Simulation summary

Crystal  Symmetry  Theory  Remark  Result
Sc3Co  Pnma  r2SCAN  the magnetic order is undecided  highest magnetic moment on any atom 0.24 μB; saturation magnetization 0.00 T; absolute spin polarisation at the Fermi level 0.00 %; energy change from FM to the most stable non-FM ordering -1 meV per magnetic atom
hexagonal Cd3 Ti1  P-6m2, No. 187  r2SCAN+rVV10  -  highest magnetic moment on any atom 1.07 μB; saturation magnetization 0.21 T; absolute spin polarisation at the Fermi level 9 %; energy change from FM to the most stable non-FM ordering 6.6 meV per magnetic atom
monoclinic Al19 Cu6 Se32  Cm, No. 8  r2SCAN  the magnetic order is undecided  highest magnetic moment on any atom 0.07 μB; saturation magnetization 0.00 T; absolute spin polarisation at the Fermi level 41 %; energy change from FM to the most stable non-FM ordering 1 meV per magnetic atom
NaCa3CoO6  C2/c  r2SCAN  -  highest magnetic moment on any atom 1.41 μB; saturation magnetization 0.18 T; energy change from FM to the most stable non-FM ordering 1 meV per magnetic atom
Ni23Pt19  Cmmm  r2SCAN  the magnetic order is undecided  highest magnetic moment on any atom 1.01 μB; saturation magnetization 0.57 T; absolute spin polarisation at the Fermi level 69 %; energy change from FM to the most stable non-FM ordering 3 meV per magnetic atom
triclinic F36 K1 Na11 Rh6  P1, No. 1  r2SCAN  the magnetic order is undecided  highest magnetic moment on any atom 0.58 μB; saturation magnetization 0.03 T; energy change from FM to the most stable non-FM ordering -1 meV per magnetic atom
monoclinic Ba2 Ce1 N2  C2/m, No. 12  r2SCAN+rVV10  -  highest magnetic moment on any atom 0.53 μB; saturation magnetization 0.00 T; absolute spin polarisation at the Fermi level 0.00 %; energy change from FM to the most stable non-FM ordering -9 meV per magnetic atom
trigonal Mg2 Mn2 O9 Ta2  P-3c1, No. 165  HSE06  -  highest magnetic moment on any atom 4.22 μB; saturation magnetization 0.00 T; energy change from FM to the most stable non-FM ordering -38 meV per magnetic atom
trigonal Sn6 Ti1 Zr11  P-31m, No. 162  r2SCAN  -  highest magnetic moment on any atom 1.04 μB; saturation magnetization 0.00 T; absolute spin polarisation at the Fermi level 0.00 %; energy change from FM to the most stable non-FM ordering -70.8 meV per magnetic atom
orthorhombic Al15 Co12 Li8 Na1  Cmmm, No. 65  r2SCAN  the magnetic order is undecided  highest magnetic moment on any atom 0.80 μB; saturation magnetization 0.00 T; absolute spin polarisation at the Fermi level 0.00 %; energy change from FM to the most stable non-FM ordering -5 meV per magnetic atom
triclinic Ce2 S7 Si2  P-1, No. 2  r2SCAN  the magnetic order is undecided  highest magnetic moment on any atom 1.01 μB; saturation magnetization 0.00 T; energy change from FM to the most stable non-FM ordering -1 meV per magnetic atom
monoclinic Hf11 Mo1 N16  P2, No. 3  r2SCANh  -  highest magnetic moment on any atom 1.00 μB; saturation magnetization 0.00 T
monoclinic Cd1 Mn1 O5 Si1  C2/c, No. 15  r2SCAN  -  highest magnetic moment on any atom 2.38 μB; saturation magnetization 0.00 T; energy change from FM to the most stable non-FM ordering -38 meV per magnetic atom
Fe3Ni4  I4/mmm  r2SCAN  -  highest magnetic moment on any atom 3.10 μB; saturation magnetization 1.69 T; absolute spin polarisation at the Fermi level 62 %; energy change from FM to the most stable non-FM ordering 8 meV per magnetic atom
cubic Ba1 Hf1 Nb1 O6 Sr1  F-43m, No. 216  r2SCAN  the magnetic order is undecided  highest magnetic moment on any atom 0.15 μB; saturation magnetization 0.03 T; absolute spin polarisation at the Fermi level 11 %; energy change from FM to the most stable non-FM ordering 2 meV per magnetic atom
orthorhombic Cr1 Ga1 Mo2 O8  Immm, No. 71  r2SCAN+U  -  highest magnetic moment on any atom 2.42 μB; saturation magnetization 0.46 T; energy change from FM to the most stable non-FM ordering 1.9 meV per magnetic atom
cubic Cd1 Fe16 Ge7 O32  P-43m, No. 215  r2SCAN+U  -  highest magnetic moment on any atom 3.59 μB; saturation magnetization 0.00 T; absolute spin polarisation at the Fermi level 0.00 %; energy change from FM to the most stable non-FM ordering -10 meV per magnetic atom
monoclinic O4 Ti1 V1  P2/m, No. 10  r2SCAN+U  the magnetic order is undecided  highest magnetic moment on any atom 0.78 μB; saturation magnetization 0.17 T
rhombohedral C4 Ti1 V1 W2  R-3m, No. 166  r2SCAN  -  highest magnetic moment on any atom 0.80 μB; saturation magnetization 0.00 T; absolute spin polarisation at the Fermi level 0.00 %; energy change from FM to the most stable non-FM ordering -4 meV per magnetic atom
monoclinic Ba4 Cu1 Ni1 O12 Ti2  Cm, No. 8  r2SCAN  the magnetic order is undecided  highest magnetic moment on any atom 0.40 μB; saturation magnetization 0.04 T; energy change from FM to the most stable non-FM ordering 0.0 meV per magnetic atom
monoclinic Ca3 O13 Sr2 V3  P2$_1$/m, No. 11  r2SCAN+U  -  highest magnetic moment on any atom 0.87 μB; saturation magnetization 0.00 T; energy change from FM to the most stable non-FM ordering -8 meV per magnetic atom
Ba4Fe2Hf2O11  P4/mmm  r2SCAN  -  highest magnetic moment on any atom 3.59 μB; saturation magnetization 0.00 T; energy change from FM to the most stable non-FM ordering -211 meV per magnetic atom
orthorhombic Co5 Ni3  Cmmm, No. 65  r2SCAN  -  highest magnetic moment on any atom 2.01 μB; saturation magnetization 1.55 T; absolute spin polarisation at the Fermi level 69 %; energy change from FM to the most stable non-FM ordering 120 meV per magnetic atom
tetragonal Si7 Ti17  I422, No. 97  r2SCAN  the magnetic order is undecided  highest magnetic moment on any atom 0.40 μB; saturation magnetization 0.05 T; absolute spin polarisation at the Fermi level 7 %; energy change from FM to the most stable non-FM ordering -3 meV per magnetic atom
triclinic Bi1 In15 Mn1 Sb32 Sn8 Zn7  P1, No. 1  r2SCAN+rVV10  the magnetic order is undecided  highest magnetic moment on any atom 4.27 μB; saturation magnetization 0.00 T; absolute spin polarisation at the Fermi level 0.00 %; energy change from FM to the most stable non-FM ordering -3 meV per magnetic atom
MnFeRh2  Fm-3m  r2SCAN  -  highest magnetic moment on any atom 3.87 μB; saturation magnetization 1.92 T; absolute spin polarisation at the Fermi level 63 %; energy change from FM to the most stable non-FM ordering 131 meV per magnetic atom
trigonal F48 Ge1 Mn16 Sr7  P31m, No. 157  HSE06  the magnetic order is undecided  highest magnetic moment on any atom 4.29 μB; saturation magnetization 0.42 T; energy change from FM to the most stable non-FM ordering -1 meV per magnetic atom
orthorhombic O6 Ru2 Ta1  Cmmm, No. 65  r2SCAN  the magnetic order is undecided  highest magnetic moment on any atom 0.68 μB; saturation magnetization 0.00 T; absolute spin polarisation at the Fermi level 0.00 %
monoclinic As8 Bi14 Pb1 S12 Tc1  Cm, No. 8  r2SCAN+rVV10  -  highest magnetic moment on any atom 1.83 μB; saturation magnetization 0.00 T; energy change from FM to the most stable non-FM ordering -33 meV per magnetic atom
trigonal Al2 O9 V4  P-3c1, No. 165  HSE06  the magnetic order is undecided  highest magnetic moment on any atom 1.49 μB; saturation magnetization 0.00 T; energy change from FM to the most stable non-FM ordering -22 meV per magnetic atom
triclinic F5 O2 Ru2  P-1, No. 2  r2SCAN  -  highest magnetic moment on any atom 1.05 μB; saturation magnetization 0.00 T
tetragonal Al2 Cs1 Ir6 Sc6 Te2  P-4m2, No. 115  r2SCAN  the magnetic order is undecided  highest magnetic moment on any atom 0.05 μB; saturation magnetization 0.02 T; absolute spin polarisation at the Fermi level 12 %